First-principles data

HfSn4S10 (C2/m) was studied in r²SCAN+rVV10+SOC (remark: doubtful: it includes the strain energy of another functional's geometry), where its enthalpy of formation equals -0.83 eV/atom.
Within hybrid DFT (HSE06), Al4AsSbBi2 (P2/m) (external pressure of 1 GPa) (remark: without LO-TO splitting) is found to have a maximum zone-center phonon frequency (no LO-TO splitting) of 283 cm⁻¹.
InGa3SbAs3 (Pm) was studied in PET-OMat-S (machine-learned potential), where its min. optical phonon freq. at Γ (imag. as negative) equals 28.62 cm⁻¹.
Within DFT (r2SCAN), BaSrHf2O6 (R3) (external pressure of 10 GPa) is found to have a (V − V_0)/V_0 of -7.329 %.
Within hybrid DFT (HSE06), MgLiCuSnSe4 (I-4) is found to have an electron effective mass m* of 0.19 m_e.
Within hybrid DFT (HSE06), In3BP3Sb (Amm2) is found to have a lattice parameter a of 4.051 Å, a lattice constant b of 8.034 Å, a unit-cell edge length c of 11.60 Å, a density ρ of 5.012 g/cm^3, an average nearest-neighbor distance of 2.302 Å and an average distance from In to its 4 nearest neighbors of 2.582 Å.
Within DFT (r2SCAN), La2Co2PbSi (P4mm) (in the La2Co2GeSi lattice) is found to have a magnetic moment per atom of 0.16 Bohr magnetons per atom.
Within DFT (PBEsol), TaRh (P4/mmm) is found to have a C13 of 193.9 GPa, a C33 of 426.4 GPa, a C44 of 122.8 GPa, a free-carrier plasma energy averaged over all directions of 7.517 eV, a basal-plane Drude plasma energy ħω_p of 7.451 eV and a ħω_p,c of 7.647 eV.
Within rMS-RPBEl, Sc2GaC (R3m) is found to have an enthalpy of formation of -0.54 eV/atom.
Within DFT-LDA, 1T-hafnium disulfide (P-3m1) is found to have a mean atomic volume of 20.6 Å3/atom.
Hg4S2SeTe (P-4m2) was studied in PET-MAD-S 1.6 (machine-learned potential), where its min. optical phonon freq. at Γ (imag. as negative) equals 21.89 cm⁻¹.
Within HISS+SOC, alpha-germanium telluride (remark: without LO-TO splitting) is found to have a maximum zone-center phonon frequency (no LO-TO splitting) of 172 cm⁻¹. In the lab, it shows a highest zone-centre phonon of 140 cm⁻¹ (rhombohedral, A1 mode, Raman).
SbNS2F6 (C2/m) (external pressure of 2 GPa) was studied in TASK, where its calculated direct gap E_g,dir equals 3.022 eV.
Within PET-OMAD-S (machine-learned potential), MgSc2HfN4 (P2/m) (remark: without LO-TO splitting) is found to have a maximum zone-center phonon frequency (no LO-TO splitting) of 684 cm⁻¹.
Within r²SCAN+rVV10, HfTiSe4 (C2/m) (on the lattice of HfSnSe4) is found to have a min. optical phonon freq. at Γ (imag. as negative) of -80.12 cm⁻¹.
Within vdW-DF-cx, CsIrS2 (P63/mmc) is found to have a mean atomic volume of 21.7 Å3/atom.
Within rev-vdW-DF2, CsKWO2F4 (Cm) (-1.5% biaxial strain in the (001) plane) is found to have a mean atomic volume of 17.3 Å3/atom.
BeMgSn2As4 (I-42m) was studied in PBE0, where its calculated energy gap equals 1.50 eV.
HfFeIrZn (F-43m) was studied in DFT (PBEsol), where its enthalpy of formation equals -0.39 eV/atom.
Within DFT (PBEsol), AuCoS2 (R-3m) (remark: without LO-TO splitting) is found to have a maximum zone-center phonon frequency (no LO-TO splitting) of 440 cm⁻¹.
Within DFT (PBEsol), VNi (P2/m) (remark: doubtful: the cells may differ in a second way, such as a distortion that only some of them made, so their differences needn't come from the stated change) is found to have a D(E) averaged from about 0.4 eV below to about 0.4 eV above E_F of 1.045 states/eV per atom and a highest Γ-point phonon frequency of the simulation cell of 302.1 cm⁻¹.
Within hybrid DFT (HSE06), ZrTi2O (Imma) is found to have a calculated energy gap of 0.00 eV.
Within PET-OMAD-S (machine-learned potential), Ag2AlBSe4 (I-4) is found to have an elastic Debye temperature θ_D of 217.7 K.
Within DFT (r2SCAN), Al2B6N5P3 (P3m1) (remark: doubtful) is found to have an electron effective mass m* of 0.65 m_e.